Relaxed structures from a DFT study of Ru on Ge's site in Ge4Se3S (P-1)

They can include metastable forms and reference structures, such as a clean host or a free molecule. Learned potentials proposed many of the starting structures, and made any amorphous part.

A periodic cell (Ge31RuS8Se24, charge -2), relaxed in r2SCAN+rVV10 with forces of up to 0.15 eV/Å left:
64
Lattice="-11.7588 0.0165 -0.0215 3.5389 -2.9523 -10.8487 -3.7098 -11.5476 0.0072" pbc="T T T"
Ge -11.69 -13.285 -9.617
Ge -6.929 -7.626 -9.55
Ge -5.759 -13.457 -9.491
Ge -9.365 -10.51 -9.537
Ge -3.328 -10.586 -9.402
Ge -0.934 -7.704 -9.381
Ge -4.449 -4.841 -9.438
Ge 1.432 -4.726 -9.39
Se -8.272 -13.84 -9.263
Se -5.891 -10.922 -9.289
Se -1.09 -5.124 -9.267
Se -0.034 -10.864 -9.192
Se -3.471 -8.056 -9.247
Se -9.424 -7.965 -9.227
Se -6.973 -5.115 -9.225
Se -2.408 -13.745 -9.06
S -8.793 -10.897 -7.153
Se -6.459 -8.021 -7.061
S -3.955 -5.205 -7.09
S -9.913 -5.039 -7.055
Se -7.507 -2.128 -7.128
S -3.1 -10.894 -7.033
Se -1.707 -2.274 -6.968
Se -0.617 -7.961 -6.92
Ge -8.74 -13.28 -6.792
Ge -6.402 -10.567 -6.795
Ge -3.936 -7.623 -6.776
Ge -1.545 -4.894 -6.764
Ge -9.938 -7.499 -6.692
Ge -7.536 -4.624 -6.669
Ge -3.028 -13.189 -6.622
Ge -12.828 -11.302 -5.451
Ru -10.21 -1.522 -4.389
Ge -1.926 -6.877 -4.273
Ge -10.071 -9.794 -4.24
Ge -7.831 -6.866 -4.176
Ge 0.424 -3.97 -4.209
Ge -7.061 -12.594 -4.115
Ge -4.417 -9.575 -4.068
Ge -5.491 -3.898 -4.128
S -8.935 -3.552 -4.052
Se -9.914 -12.284 -3.932
Se -11.2 -6.559 -3.886
S -7.716 -9.27 -3.805
S -2.015 -9.267 -3.801
Se -5.351 -6.42 -3.794
S -3.134 -3.448 -3.786
Se -4.289 -12.079 -3.703
Se -9.411 -0.757 -2.078
Se -10.704 -9.407 -1.738
Se -8.337 -6.369 -1.693
Se -2.412 -6.385 -1.721
Ge -8.541 -3.798 -1.659
Se -11.836 -3.565 -1.69
Se -6.004 -3.523 -1.656
Se -4.837 -9.272 -1.572
Se -3.447 -0.589 -1.573
Ge -13.217 -9.796 -1.526
Ge -6.016 -0.972 -1.453
Ge -7.366 -9.602 -1.421
Ge -10.815 -6.864 -1.383
Ge -2.585 -3.868 -1.432
Ge -4.869 -6.752 -1.241
Ge -0.042 -1.063 -1.215

A periodic cell (Ge31RuS8Se24), relaxed in HSE06 with forces of up to 0.15 eV/Å left:
64
Lattice="-11.7588 0.0165 -0.0215 3.5389 -2.9523 -10.8487 -3.7098 -11.5476 0.0072" pbc="T T T"
Ge -3.485 -10.533 -9.462
Ge -6.951 -7.626 -9.514
Ge -5.79 -13.452 -9.396
Ge -11.761 -13.434 -9.422
Ge -9.355 -10.605 -9.369
Ge -1.036 -7.777 -9.379
Ge -4.458 -4.79 -9.352
Ge 1.41 -4.812 -9.326
Se -5.985 -10.92 -9.196
Se -9.457 -8.059 -9.199
Se -3.565 -8.013 -9.18
Se -6.988 -5.102 -9.15
Se -8.29 -13.815 -9.091
Se -1.086 -5.237 -9.105
Se -2.423 -13.83 -8.897
Se -0.105 -10.987 -8.905
S -3.138 -10.851 -7.051
S -8.845 -10.9 -7.03
Se -6.523 -7.98 -7.022
S -9.924 -5.26 -7.023
S -4.001 -5.149 -7.009
Se -7.543 -2.295 -6.93
Se -1.577 -2.22 -6.875
Se -0.633 -8.212 -6.845
Ge -6.472 -10.509 -6.708
Ge -9.851 -7.679 -6.68
Ge -3.999 -7.553 -6.686
Ge -8.727 -13.297 -6.575
Ge -7.552 -4.868 -6.62
Ge -1.604 -4.785 -6.638
Ge -2.83 -13.138 -6.47
Ge -0.841 -10.732 -6.485
Ru -12.482 -12.835 -5.025
Ge -10.231 -9.763 -4.183
Ge -11.216 -3.955 -4.241
Ge -6.962 -12.631 -4.081
Se -10.209 -12.311 -4.079
Ge -7.92 -6.913 -4.149
Ge -2.088 -6.824 -4.108
Ge -5.454 -3.922 -4.09
S -8.856 -3.523 -4.104
Ge -4.509 -9.623 -4.047
Se -4.489 -12.176 -3.869
Se -11.295 -6.485 -3.874
S -7.866 -9.319 -3.794
S -2.108 -9.207 -3.829
Se -5.406 -6.479 -3.821
S -3.092 -3.495 -3.751
Se -9.429 -0.698 -2.597
Se -11.789 -3.555 -1.764
Ge -13.299 -9.914 -1.652
Se -10.79 -9.391 -1.724
Se -8.413 -6.346 -1.701
Ge -8.56 -3.76 -1.689
Se -6.017 -3.537 -1.659
Se -4.951 -9.323 -1.554
Se -2.503 -6.402 -1.611
Ge 0.05 -1.03 -1.556
Se -3.742 -0.617 -1.635
Ge -6.275 -1.008 -1.534
Ge -7.497 -9.636 -1.425
Ge -10.888 -6.838 -1.398
Ge -2.563 -3.859 -1.417
Ge -5.013 -6.782 -1.33

A periodic cell (Ge31RuS8Se24, charge -1, net moment 1 μB), relaxed in HSE06:
64
Lattice="-11.7588 0.0165 -0.0215 3.5389 -2.9523 -10.8487 -3.7098 -11.5476 0.0072" pbc="T T T"
Ge -6.966 -7.662 -9.508
Ge -11.826 -13.458 -9.403
Ge -5.866 -13.501 -9.431
Ge -9.362 -10.639 -9.37
Ge -3.436 -10.598 -9.382
Ge -1.028 -7.766 -9.357
Ge -4.532 -4.818 -9.4
Ge 1.368 -4.752 -9.326
Se -8.408 -13.832 -9.216
Se -5.96 -10.944 -9.231
Se -9.46 -8.093 -9.2
Se -3.549 -8.047 -9.192
Se -7.051 -5.139 -9.169
Se -1.128 -5.225 -9.111
Se -0.106 -11.005 -8.881
Se -2.469 -13.823 -8.818
S -8.799 -10.974 -7.055
S -4.099 -5.166 -7.056
S -3.134 -10.823 -6.984
Se -6.51 -8.021 -7.026
S -9.943 -5.267 -7.022
Se -1.812 -2.205 -6.963
Se -7.52 -2.305 -6.926
Ge -6.43 -10.571 -6.754
Se -0.616 -8.213 -6.835
Ge -9.854 -7.676 -6.681
Ge -4.004 -7.565 -6.718
Ge -1.727 -4.688 -6.672
Ge -4.938 -1.842 -6.705
Ge -7.574 -4.869 -6.634
Ge -0.835 -10.771 -6.445
Ge -2.769 -13.13 -6.207
Ru -12.39 -12.815 -4.992
Ge -11.203 -3.946 -4.264
Ge -10.138 -9.787 -4.17
Ge -6.971 -12.601 -4.095
Ge -4.459 -9.604 -4.07
Ge -7.894 -6.902 -4.141
Ge -2.067 -6.808 -4.131
Ge -5.466 -3.89 -4.089
S -8.846 -3.524 -4.09
Se -10.051 -12.283 -3.981
Se -4.449 -12.156 -3.89
Se -11.279 -6.464 -3.881
S -7.791 -9.296 -3.759
S -2.065 -9.189 -3.823
Se -5.393 -6.45 -3.817
S -3.102 -3.471 -3.764
Se -13.066 -12.223 -2.574
Se -11.786 -3.526 -1.787
Se -10.752 -9.36 -1.724
Se -8.395 -6.328 -1.697
Ge -8.546 -3.742 -1.684
Ge -13.254 -9.893 -1.639
Se -4.884 -9.299 -1.566
Se -2.485 -6.371 -1.624
Se -5.999 -3.52 -1.646
Ge 0.094 -1.001 -1.58
Se -3.608 -0.609 -1.606
Ge -6.152 -0.976 -1.47
Ge -7.413 -9.631 -1.39
Ge -10.866 -6.819 -1.399
Ge -2.559 -3.828 -1.43
Ge -4.985 -6.761 -1.33

A periodic cell (Ge31RuS8Se24, charge -2), relaxed in HSE06:
64
Lattice="-11.7588 0.0165 -0.0215 3.5389 -2.9523 -10.8487 -3.7098 -11.5476 0.0072" pbc="T T T"
Ge -5.934 -13.501 -9.505
Ge -6.982 -7.68 -9.501
Ge -11.871 -13.473 -9.407
Ge -4.584 -4.839 -9.431
Ge 1.344 -4.728 -9.368
Se -8.487 -13.851 -9.292
Se -5.951 -10.935 -9.259
Ge -9.377 -10.668 -9.347
Ge -3.407 -10.629 -9.317
Ge -1.027 -7.75 -9.347
Se -9.465 -8.12 -9.193
Se -3.545 -8.055 -9.221
Se -7.097 -5.159 -9.177
Se -1.16 -5.205 -9.147
Se -2.515 -13.834 -8.901
Se -0.12 -11.014 -8.864
S -8.77 -11.028 -7.051
S -4.145 -5.181 -7.09
Se -1.959 -2.189 -7.064
Se -6.498 -8.047 -7.026
S -9.979 -5.254 -7.032
S -3.159 -10.791 -6.943
Se -7.528 -2.301 -6.929
Ge -6.401 -10.609 -6.777
Se -0.616 -8.199 -6.839
Ge -3.994 -7.586 -6.755
Ge -4.872 -1.907 -6.768
Ge -9.879 -7.652 -6.682
Ge -1.788 -4.635 -6.721
Ge -7.617 -4.844 -6.636
Ge -0.881 -10.831 -6.42
Ge 0.988 -1.644 -5.98
Ru -12.349 -12.779 -4.974
Ge -11.24 -3.96 -4.257
Ge -10.08 -9.826 -4.17
Ge -2.046 -6.809 -4.156
Ge -7.013 -12.569 -4.083
Ge -4.428 -9.6 -4.083
Ge -7.883 -6.907 -4.144
Ge -5.494 -3.869 -4.097
S -8.869 -3.513 -4.085
Se -9.947 -12.3 -3.891
Se -4.422 -12.139 -3.872
Se -11.264 -6.477 -3.869
S -2.036 -9.18 -3.825
Se -5.392 -6.43 -3.818
S -3.13 -3.441 -3.779
S -7.744 -9.293 -3.728
Se -13.013 -12.199 -2.555
Se -11.802 -3.501 -1.77
Se -10.725 -9.362 -1.726
Se -8.389 -6.317 -1.7
Ge -8.554 -3.728 -1.691
Ge -13.227 -9.874 -1.628
Se -4.84 -9.273 -1.573
Se -2.482 -6.343 -1.645
Se -6.001 -3.527 -1.641
Ge 0.125 -0.976 -1.565
Se -3.515 -0.606 -1.572
Ge -10.849 -6.829 -1.388
Ge -2.575 -3.801 -1.443
Ge -6.067 -0.979 -1.397
Ge -7.352 -9.629 -1.349
Ge -4.973 -6.741 -1.334

A periodic cell (Ge31RuS8Se24, charge +2, net moment 2 μB), relaxed in HSE06:
64
Lattice="-11.7588 0.0165 -0.0215 3.5389 -2.9523 -10.8487 -3.7098 -11.5476 0.0072" pbc="T T T"
Ge -11.771 -13.401 -9.543
Ge -5.874 -13.431 -9.51
Ge -9.332 -10.548 -9.465
Ge -3.463 -10.549 -9.477
Ge -6.941 -7.686 -9.537
Ge -1.09 -7.667 -9.511
Ge -4.443 -4.808 -9.376
Ge 1.334 -4.763 -9.421
Se -9.456 -8.019 -9.262
Se -3.588 -8.011 -9.264
Se -8.353 -13.802 -9.178
Se -2.511 -13.796 -9.215
Se -5.972 -10.91 -9.229
Se -0.097 -10.899 -9.246
Se -6.997 -5.149 -9.245
Se -1.155 -5.142 -9.19
S -8.898 -10.891 -7.102
S -3.016 -10.917 -7.115
S -9.947 -5.124 -7.122
Se -7.63 -2.194 -7.076
Se -6.529 -7.982 -7.033
Se -0.652 -8.03 -7
S -4.06 -5.16 -7.028
Se -1.698 -2.246 -6.983
Ge -0.622 -10.572 -6.774
Ge -6.506 -10.517 -6.752
Ge -9.88 -7.551 -6.763
Ge -4.002 -7.598 -6.756
Ge -7.576 -4.72 -6.781
Ge -8.852 -13.28 -6.738
Ge -2.897 -13.31 -6.748
Ge -1.679 -4.794 -6.703
Ge -1.844 -7.056 -4.269
Ge -2.931 -1.342 -4.296
Ge -7.927 -6.895 -4.218
Ge -5.429 -4.002 -4.196
Ge -4.257 -9.865 -4.122
Ge -10.364 -9.573 -4.116
Ge 0.361 -3.805 -4.108
Se -10.682 -12.102 -3.872
Se -5.41 -6.522 -3.856
Se -11.217 -6.384 -3.879
S -7.959 -9.293 -3.825
S -3.022 -3.683 -3.798
S -9.129 -3.042 -3.831
Ru -13.135 -12.258 -3.715
S -1.856 -9.815 -3.694
Se -4.035 -12.331 -3.598
Se -2.42 -6.632 -1.761
Se -3.659 -0.692 -1.828
Se -4.905 -9.413 -1.692
Se -8.391 -6.275 -1.734
Se -6.032 -3.49 -1.723
Se -10.76 -9.248 -1.6
Ge -8.536 -3.761 -1.574
Se -11.858 -3.641 -1.592
Ge -7.434 -9.716 -1.502
Ge -6.131 -1.001 -1.512
Ge -4.941 -6.899 -1.377
Ge -10.866 -6.699 -1.35
Ge -2.604 -4.091 -1.41
Se -9.398 -0.709 -1.406
Ge -13.22 -9.64 -1.314
Ge -0.15 -1.207 -0.978

A periodic cell (Ge31RuS8Se24, charge +4), relaxed in HSE06:
64
Lattice="-11.7588 0.0165 -0.0215 3.5389 -2.9523 -10.8487 -3.7098 -11.5476 0.0072" pbc="T T T"
Ge -11.814 -13.323 -9.602
Ge -5.908 -13.326 -9.492
Ge -1.096 -7.658 -9.515
Ge -9.343 -10.554 -9.441
Ge -3.495 -10.488 -9.445
Ge -6.927 -7.796 -9.449
Ge 1.314 -4.58 -9.423
Se -0.123 -10.842 -9.277
Se -9.468 -8.016 -9.252
Se -1.119 -5.086 -9.269
Ge -4.4 -4.757 -9.286
Se -8.368 -13.775 -9.156
Se -2.559 -13.675 -9.174
Se -3.607 -7.955 -9.23
Se -6.008 -10.854 -9.133
Se -6.944 -5.221 -9.129
S -9.967 -5.048 -7.195
S -8.953 -10.862 -7.079
S -3.011 -10.825 -7.083
Se -7.653 -2.15 -7.128
Se -0.693 -7.944 -7.027
S -3.962 -5.171 -6.964
Se -6.539 -8 -6.948
Se -1.629 -2.236 -6.914
Ge -0.617 -10.478 -6.781
Ge -9.946 -7.493 -6.783
Ge -1.547 -4.815 -6.765
Ge -8.883 -13.252 -6.736
Ge -2.828 -13.191 -6.683
Ge -6.582 -10.522 -6.664
Ge -3.966 -7.656 -6.695
Ge -7.643 -4.618 -6.714
Ge -2.577 -1.535 -4.591
Ge -5.163 -4.233 -4.467
Ge -7.928 -6.893 -4.261
Ge -2.025 -6.398 -4.247
Se -10.83 -12 -4.142
Ge -4.249 -9.997 -4.083
Ge -10.502 -9.409 -4.123
Ge 0.308 -3.772 -4.073
S -9.13 -3.124 -4.098
Se -5.403 -6.661 -3.85
S -8.078 -9.242 -3.818
Se -11.301 -6.295 -3.847
S -2.811 -3.959 -3.744
Ru -13.169 -12.399 -3.644
S -1.868 -10.037 -3.635
Se -4.075 -12.424 -3.433
Ge -8.339 -3.76 -2.068
Ge -6.208 -1.121 -2.038
Se -5.942 -3.516 -1.915
Se -5.043 -9.496 -1.658
Se -2.423 -6.833 -1.724
Se -8.435 -6.132 -1.656
Se -3.951 -0.562 -1.682
Se -10.857 -9.205 -1.604
Ge -7.607 -9.584 -1.478
Se -11.751 -3.727 -1.494
Se -8.857 -1.298 -1.467
Ge -13.349 -9.445 -1.388
Ge -4.993 -7.012 -1.315
Ge -10.95 -6.622 -1.309
Ge -2.453 -4.255 -1.218
Ge -11.81 -1.417 -0.41

A periodic cell (Ge31RuS8Se24, charge +1, net moment 1 μB), relaxed in HSE06:
64
Lattice="-11.7588 0.0165 -0.0215 3.5389 -2.9523 -10.8487 -3.7098 -11.5476 0.0072" pbc="T T T"
Ge -11.766 -13.405 -9.563
Ge -5.864 -13.436 -9.502
Ge -3.463 -10.559 -9.469
Ge -9.326 -10.541 -9.455
Ge -6.956 -7.668 -9.541
Ge -1.103 -7.663 -9.507
Ge -4.473 -4.799 -9.393
Ge 1.325 -4.807 -9.412
Se -3.598 -8.022 -9.255
Se -8.353 -13.797 -9.185
Se -2.503 -13.816 -9.245
Se -5.971 -10.911 -9.219
Se -0.089 -10.898 -9.235
Se -9.463 -8.013 -9.249
Se -7.025 -5.136 -9.242
Se -1.184 -5.142 -9.172
S -8.891 -10.894 -7.092
S -3.007 -10.932 -7.113
S -9.965 -5.122 -7.086
Se -7.636 -2.189 -7.089
Se -6.537 -7.98 -7.033
Se -0.657 -8.039 -6.992
S -4.088 -5.159 -7.04
Se -1.714 -2.25 -6.982
Ge -2.902 -13.342 -6.774
Ge -0.618 -10.582 -6.764
Ge -4.016 -7.591 -6.755
Ge -7.591 -4.712 -6.771
Ge -8.858 -13.285 -6.73
Ge -6.502 -10.517 -6.746
Ge -9.89 -7.546 -6.74
Ge -1.707 -4.795 -6.699
Ge -1.847 -7.074 -4.265
Ge -2.949 -1.301 -4.251
Ge -7.922 -6.906 -4.205
Ge -5.446 -3.979 -4.172
Ge -4.229 -9.857 -4.123
Ge -10.337 -9.618 -4.107
Ge 0.363 -3.81 -4.117
Se -10.604 -12.126 -3.851
Se -5.407 -6.508 -3.86
Se -11.217 -6.395 -3.883
Ru -13.092 -12.267 -3.77
S -7.931 -9.303 -3.82
S -3.034 -3.659 -3.806
S -9.12 -3.051 -3.846
S -1.831 -9.799 -3.71
Se -4.027 -12.326 -3.643
Se -2.418 -6.615 -1.762
Se -3.61 -0.704 -1.799
Se -4.874 -9.402 -1.691
Se -8.396 -6.283 -1.737
Se -6.031 -3.494 -1.719
Se -10.749 -9.259 -1.596
Ge -8.542 -3.753 -1.57
Se -11.866 -3.618 -1.615
Ge -7.403 -9.726 -1.497
Ge -4.93 -6.888 -1.386
Ge -10.868 -6.712 -1.361
Ge -2.602 -4.071 -1.429
Ge -6.118 -0.983 -1.448
Se -9.457 -0.7 -1.447
Ge -13.212 -9.667 -1.315
Ge -0.195 -1.145 -1.042

A periodic cell (Ge31RuS8Se24, charge +3, net moment 1 μB), relaxed in HSE06:
64
Lattice="-11.7588 0.0165 -0.0215 3.5389 -2.9523 -10.8487 -3.7098 -11.5476 0.0072" pbc="T T T"
Ge -11.817 -13.39 -9.555
Ge -5.889 -13.437 -9.507
Ge -9.347 -10.576 -9.484
Ge -3.477 -10.551 -9.478
Ge -6.935 -7.766 -9.536
Ge -1.097 -7.67 -9.516
Ge -4.397 -4.817 -9.37
Ge 1.311 -4.718 -9.433
Se -0.118 -10.902 -9.264
Se -9.461 -8.048 -9.273
Se -3.593 -8.008 -9.272
Se -8.362 -13.817 -9.167
Se -2.549 -13.78 -9.203
Se -5.979 -10.922 -9.214
Se -6.962 -5.211 -9.243
Se -1.152 -5.144 -9.2
S -9.953 -5.124 -7.169
S -8.914 -10.898 -7.123
S -3.029 -10.921 -7.117
Se -7.649 -2.203 -7.099
Se -6.526 -7.993 -7.032
Se -0.657 -8.036 -7.008
S -4.048 -5.172 -7.022
Se -1.7 -2.27 -6.97
Ge -0.632 -10.585 -6.78
Ge -9.885 -7.561 -6.78
Ge -3.997 -7.623 -6.753
Ge -7.597 -4.713 -6.782
Ge -8.866 -13.284 -6.734
Ge -2.905 -13.306 -6.722
Ge -6.527 -10.527 -6.735
Ge -1.674 -4.811 -6.694
Ge -1.821 -6.978 -4.327
Ge -2.842 -1.358 -4.323
Ge -7.924 -6.855 -4.227
Ge -5.379 -4.007 -4.234
Ge -4.275 -9.908 -4.117
Ge -10.376 -9.503 -4.124
Ge 0.338 -3.754 -4.071
Se -10.728 -12.047 -3.937
Se -11.206 -6.345 -3.895
S -9.146 -3.021 -3.862
S -7.971 -9.248 -3.83
Se -5.41 -6.515 -3.845
S -3 -3.687 -3.753
Ru -13.166 -12.241 -3.685
S -1.87 -9.846 -3.705
Se -4.058 -12.339 -3.475
Se -3.73 -0.644 -1.853
Se -2.411 -6.655 -1.774
Se -6.053 -3.44 -1.752
Se -4.933 -9.418 -1.686
Se -8.388 -6.231 -1.728
Se -10.74 -9.23 -1.6
Ge -8.534 -3.728 -1.647
Ge -6.162 -0.969 -1.644
Ge -7.461 -9.686 -1.512
Se -11.812 -3.691 -1.535
Ge -13.193 -9.646 -1.352
Ge -4.934 -6.909 -1.369
Ge -10.867 -6.667 -1.362
Ge -2.564 -4.137 -1.354
Se -9.299 -0.735 -1.392
Ge -11.757 -1.31 -0.703

A periodic cell (Ge31RuS8Se24, charge -2, net moment 2 μB), relaxed in HSE06:
64
Lattice="-11.7588 0.0165 -0.0215 3.5389 -2.9523 -10.8487 -3.7098 -11.5476 0.0072" pbc="T T T"
Ge -6.979 -7.69 -9.504
Ge -5.863 -13.487 -9.433
Ge -11.819 -13.386 -9.395
Ge -9.405 -10.626 -9.357
Ge -1.033 -7.624 -9.383
Ge -4.525 -4.831 -9.417
Ge 1.34 -4.655 -9.375
Se -8.416 -13.846 -9.253
Ge -3.381 -10.593 -9.317
Se -5.927 -10.923 -9.241
Se -9.471 -8.075 -9.193
Se -3.552 -8.03 -9.209
Se -7.049 -5.155 -9.218
Se -1.174 -5.065 -9.214
Se -2.478 -13.739 -8.853
Se -0.101 -10.967 -8.802
S -8.769 -10.998 -7.054
S -9.946 -5.168 -7.068
S -4.094 -5.168 -7.071
Se -6.505 -8.034 -7.029
Se -1.851 -2.197 -6.975
S -3.124 -10.8 -6.919
Se -0.684 -7.913 -6.928
Se -7.516 -2.327 -6.927
Ge -6.402 -10.588 -6.768
Ge -9.978 -7.563 -6.701
Ge -3.993 -7.569 -6.743
Ge -7.571 -4.871 -6.701
Ge -1.708 -4.695 -6.733
Ge -4.914 -1.864 -6.736
Ge -2.743 -13.094 -6.213
Ge -12.566 -10.792 -6.228
Ru -8.688 -1.36 -4.972
Ge -11.189 -3.987 -4.255
Ge -10.152 -9.819 -4.203
Ge -2.072 -6.831 -4.159
Ge -6.989 -12.618 -4.104
Ge -4.482 -9.628 -4.092
Ge -7.935 -6.901 -4.133
Ge -5.493 -3.904 -4.096
Se -10.069 -12.321 -3.968
S -8.848 -3.678 -4.004
Se -4.467 -12.173 -3.879
Se -11.298 -6.516 -3.866
S -7.809 -9.313 -3.774
S -2.083 -9.219 -3.839
Se -5.425 -6.457 -3.812
S -3.128 -3.483 -3.762
Se -9.378 -0.726 -2.561
Se -11.809 -3.548 -1.777
Se -10.777 -9.406 -1.744
Se -8.403 -6.425 -1.653
Ge -13.273 -9.932 -1.645
Se -4.904 -9.308 -1.579
Se -2.506 -6.388 -1.64
Ge -8.563 -3.844 -1.63
Se -6.018 -3.553 -1.645
Ge 0.068 -1.028 -1.561
Se -3.625 -0.621 -1.616
Ge -6.171 -1.006 -1.455
Ge -7.434 -9.641 -1.402
Ge -10.885 -6.876 -1.38
Ge -2.578 -3.848 -1.424
Ge -5.002 -6.772 -1.323

A periodic cell (Ge31RuS8Se24), relaxed in DD-RSH-CAM with forces of up to 0.17 eV/Å left:
64
Lattice="-11.7588 0.0165 -0.0215 3.5389 -2.9523 -10.8487 -3.7098 -11.5476 0.0072" pbc="T T T"
Ge -3.484 -10.534 -9.47
Ge -6.952 -7.626 -9.527
Ge -5.794 -13.452 -9.411
Ge -11.763 -13.435 -9.436
Ge -9.35 -10.606 -9.376
Ge -1.039 -7.774 -9.394
Ge -4.455 -4.792 -9.355
Ge 1.412 -4.817 -9.333
Se -5.989 -10.918 -9.199
Se -9.46 -8.057 -9.201
Se -3.569 -8.011 -9.18
Se -6.99 -5.099 -9.155
Se -8.295 -13.814 -9.092
Se -1.088 -5.232 -9.108
Se -2.429 -13.832 -8.905
Se -0.106 -10.981 -8.915
S -3.14 -10.849 -7.05
S -8.848 -10.897 -7.028
Se -6.528 -7.975 -7.024
S -9.926 -5.259 -7.021
S -4.002 -5.147 -7.004
Se -0.638 -8.203 -6.85
Se -7.548 -2.291 -6.934
Se -1.59 -2.217 -6.88
Ge -6.474 -10.507 -6.7
Ge -9.852 -7.677 -6.67
Ge -4 -7.55 -6.675
Ge -8.735 -13.294 -6.563
Ge -7.554 -4.862 -6.611
Ge -1.604 -4.783 -6.629
Ge -2.847 -13.141 -6.472
Ge -0.84 -10.718 -6.489
Ru -12.481 -12.842 -5.014
Ge -10.227 -9.766 -4.187
Ge -7.919 -6.917 -4.159
Ge -11.209 -3.958 -4.248
Ge -6.959 -12.631 -4.091
Se -10.209 -12.317 -4.075
Ge -4.507 -9.623 -4.053
Ge -2.086 -6.828 -4.12
Ge -5.452 -3.922 -4.096
S -8.85 -3.527 -4.101
Se -4.481 -12.18 -3.87
Se -11.289 -6.487 -3.872
S -7.863 -9.323 -3.797
S -2.105 -9.212 -3.831
Se -5.4 -6.483 -3.822
S -3.09 -3.496 -3.755
Se -9.427 -0.697 -2.58
Se -11.787 -3.561 -1.761
Se -10.785 -9.395 -1.717
Se -8.408 -6.35 -1.699
Ge -8.56 -3.76 -1.682
Se -6.012 -3.541 -1.654
Ge -13.299 -9.909 -1.641
Se -2.5 -6.404 -1.612
Se -3.733 -0.619 -1.633
Se -4.947 -9.327 -1.549
Ge -6.271 -1.008 -1.523
Ge 0.05 -1.033 -1.543
Ge -7.497 -9.635 -1.419
Ge -10.884 -6.839 -1.384
Ge -2.565 -3.858 -1.413
Ge -5.012 -6.782 -1.32

A periodic cell (Ge31RuS8Se24, charge -1, net moment 1 μB), relaxed in DD-RSH-CAM with forces of up to 0.10 eV/Å left:
64
Lattice="-11.7588 0.0165 -0.0215 3.5389 -2.9523 -10.8487 -3.7098 -11.5476 0.0072" pbc="T T T"
Ge -6.968 -7.662 -9.52
Ge -11.824 -13.456 -9.416
Ge -5.864 -13.499 -9.444
Ge -9.357 -10.639 -9.378
Ge -3.438 -10.6 -9.391
Ge -1.031 -7.764 -9.372
Ge -4.528 -4.82 -9.404
Ge 1.369 -4.757 -9.334
Se -8.408 -13.831 -9.216
Se -5.965 -10.941 -9.235
Se -9.464 -8.091 -9.202
Se -3.554 -8.046 -9.192
Se -7.052 -5.136 -9.173
Se -1.13 -5.221 -9.114
Se -0.107 -10.997 -8.89
Se -2.472 -13.824 -8.828
S -8.802 -10.971 -7.053
S -4.097 -5.164 -7.051
S -3.14 -10.824 -6.985
Se -6.514 -8.016 -7.027
S -9.946 -5.267 -7.02
Se -1.809 -2.198 -6.963
Se -7.525 -2.301 -6.929
Se -0.622 -8.204 -6.839
Ge -6.431 -10.57 -6.745
Ge -9.854 -7.676 -6.67
Ge -4.004 -7.563 -6.706
Ge -1.723 -4.688 -6.663
Ge -4.945 -1.839 -6.695
Ge -7.576 -4.863 -6.624
Ge -0.837 -10.757 -6.447
Ge -2.792 -13.133 -6.214
Ru -12.395 -12.822 -4.985
Ge -11.199 -3.95 -4.272
Ge -10.134 -9.79 -4.173
Ge -6.975 -12.601 -4.104
Ge -4.458 -9.604 -4.077
Ge -7.893 -6.905 -4.15
Ge -2.066 -6.813 -4.143
Ge -5.466 -3.889 -4.094
S -8.843 -3.531 -4.087
Se -10.05 -12.288 -3.975
Se -4.445 -12.159 -3.89
Se -11.274 -6.468 -3.879
S -7.788 -9.299 -3.762
S -2.062 -9.195 -3.826
Se -5.388 -6.454 -3.818
S -3.101 -3.472 -3.769
Se -13.065 -12.225 -2.561
Se -11.785 -3.532 -1.785
Se -10.746 -9.364 -1.717
Se -8.389 -6.331 -1.694
Ge -8.547 -3.741 -1.678
Ge -13.254 -9.892 -1.629
Se -4.879 -9.3 -1.561
Se -2.482 -6.372 -1.626
Se -5.995 -3.524 -1.641
Ge 0.092 -1.003 -1.567
Se -3.597 -0.611 -1.603
Ge -6.146 -0.976 -1.461
Ge -7.412 -9.631 -1.385
Ge -10.862 -6.819 -1.386
Ge -2.562 -3.826 -1.426
Ge -4.984 -6.76 -1.321

A periodic cell (Ge31RuS8Se24, charge -2), relaxed in DD-RSH-CAM with forces of up to 0.12 eV/Å left:
64
Lattice="-11.7588 0.0165 -0.0215 3.5389 -2.9523 -10.8487 -3.7098 -11.5476 0.0072" pbc="T T T"
Ge -5.933 -13.498 -9.518
Ge -6.984 -7.68 -9.512
Ge -11.869 -13.472 -9.417
Ge -9.373 -10.67 -9.353
Ge -1.029 -7.75 -9.362
Ge -4.581 -4.844 -9.436
Ge 1.344 -4.731 -9.372
Se -8.487 -13.851 -9.296
Se -5.956 -10.931 -9.262
Ge -3.408 -10.635 -9.322
Se -9.468 -8.119 -9.196
Se -3.55 -8.058 -9.22
Se -7.099 -5.157 -9.18
Se -1.164 -5.203 -9.151
Se -2.517 -13.832 -8.895
Se -0.124 -11.006 -8.871
S -4.143 -5.179 -7.084
Se -1.957 -2.181 -7.066
S -8.771 -11.026 -7.049
Se -6.502 -8.043 -7.026
S -9.982 -5.252 -7.027
S -3.162 -10.798 -6.94
Se -7.527 -2.294 -6.931
Ge -6.401 -10.609 -6.768
Se -0.622 -8.193 -6.841
Ge -4.87 -1.905 -6.761
Ge -9.879 -7.65 -6.671
Ge -3.995 -7.585 -6.744
Ge -1.786 -4.633 -6.711
Ge -7.618 -4.837 -6.625
Ge -0.88 -10.816 -6.42
Ge 0.979 -1.642 -5.981
Ru -12.348 -12.779 -4.969
Ge -11.242 -3.961 -4.271
Ge -10.078 -9.829 -4.174
Ge -7.882 -6.909 -4.154
Ge -2.044 -6.814 -4.169
Ge -7.019 -12.571 -4.094
Ge -4.427 -9.601 -4.09
Ge -5.494 -3.87 -4.103
S -8.869 -3.51 -4.087
Se -9.952 -12.31 -3.89
Se -4.418 -12.145 -3.874
Se -11.259 -6.483 -3.867
S -2.033 -9.187 -3.828
Se -5.387 -6.434 -3.82
S -3.129 -3.442 -3.782
S -7.742 -9.297 -3.731
Se -13.012 -12.199 -2.545
Se -11.801 -3.504 -1.77
Se -10.721 -9.366 -1.72
Se -8.385 -6.317 -1.699
Ge -8.558 -3.724 -1.687
Ge -13.228 -9.872 -1.618
Se -4.837 -9.275 -1.569
Se -2.479 -6.343 -1.647
Se -5.999 -3.532 -1.637
Ge 0.124 -0.978 -1.554
Se -3.507 -0.608 -1.571
Ge -10.846 -6.829 -1.375
Ge -2.578 -3.797 -1.438
Ge -6.063 -0.981 -1.385
Ge -7.353 -9.628 -1.344
Ge -4.972 -6.738 -1.325
